Q: What does LDA give for SrZrPI (space group R3m)?
A: The Fermi velocity averaged over the Fermi surface is 1.606 10⁵ m/s.

Task: estimate the r²SCAN result for cubic MgAu2Ga (space group #225) (+2.4% isotropic strain within the (001) plane) (remark: doubtful).
Answer: Fermi velocity averaged over the Fermi surface 11.43 10⁵ m/s

Q: What does GGA-PBEsol give for L12 VPd3 (-0.5% isotropic strain within the (001) plane) (remark: doubtful)?
A: The Fermi velocity averaged over the Fermi surface is 2.118 10⁵ m/s.

Q: What does r²SCAN give for tetragonal PtCoGeSi (space group #99) (using the PtTiGeSi cell parameters)?
A: The Fermi velocity averaged over the Fermi surface is 2.898 10⁵ m/s and the max. atomic spin moment ms is 1.061 μB.

Task: estimate the r2SCAN-L result for tetragonal Ta2FeCu (space group #123) (using the Hf2FeCu cell parameters) (remark: doubtful).
Answer: Fermi velocity averaged over the Fermi surface 2.329 10⁵ m/s

Task: estimate the AM05 result for tetragonal TiMoRu2 (space group #123) (+1.6% isotropic strain within the (100) plane).
Answer: Fermi velocity averaged over the Fermi surface 4.186 10⁵ m/s

Q: What does r²SCAN give for hexagonal TiPdGe (space group #187) (remark: doubtful)?
A: The Fermi velocity averaged over the Fermi surface is 3.326 10⁵ m/s.

Q: What does HSE06 give for tetragonal Au2CuSb (space group #123) (using the Au2CuBi cell parameters)?
A: The Fermi velocity averaged over the Fermi surface is 9.541 10⁵ m/s.

Task: estimate the LDA result for cubic ZnIr2Ge (space group #225) (remark: doubtful).
Answer: Fermi velocity averaged over the Fermi surface 3.485 10⁵ m/s

Task: estimate the HISS result for cubic NbWMo2 (space group #225) (using the NbWCr2 cell parameters) (remark: doubtful).
Answer: Fermi velocity averaged over the Fermi surface 9.860 10⁵ m/s

Q: What does LDA (VWN) give for hexagonal niobium monosulfide (space group #194) (initialized in the wurtzite phase)?
A: The Fermi velocity averaged over the Fermi surface is 3.610 10⁵ m/s.

Q: What does HSE12s give for CsCl-type indium monotelluride?
A: The Fermi velocity averaged over the Fermi surface is 8.209 10⁵ m/s.